DFT results

Within r2SCAN+rVV10, the reaction AlCl3 → AlCl2* + Cl* at a full inhibitor layer of aniline (bound by aniline → C6H6N* + ½ H2; 2.6 per nm²) on bare Mo(110) surface (1.54 nm² cell) (remark: the inhibitors move aside, over an unknown barrier) is found to have a d<sub>TS</sub>(Al–Cl), reacting atoms of 2.66 Å, a d<sub>TS</sub>(Al–Mo), reacting atoms of 3.10 Å and a d<sub>TS</sub>(Cl–Mo), reacting atoms of 2.62 Å.